{"compound": "a 6-atom Cu cluster on Si(100)-(2×1), with one Cl on each dimer atom", "system": "unreacted with the surface", "method": "GGA-PBEsol", "remark": "the same calculation in r2SCAN+rVV10 missed its lab check; an atom lies within the surface; a larger cell may hold a lower, longer shape; rests on an intact structure that is metastable against reacting with the surface; the flat form isn't level", "relative energy of the upright or heaped isomer with respect to the flat-lying isomer [eV]": -0.15}